First-principles data

[LAK on r²SCAN geometries] reduced-density amorphous InGaZnO4 (ρ = 5.53 g cm⁻³), Zn atom (bonded to 4 O; 3.27 Å from the defect) at interstitial H (charge -1; as H on metal; nearest metals Zn at 1.6 Å, In at 2.0 Å, Zn at 3.2 Å, Zn at 3.3 Å and In at 3.7 Å) (remark: such values missed their lab check; a learned potential made the glass; usually not the lowest form at this charge): QCC C_Q for Zn-67 = 26.6 MHz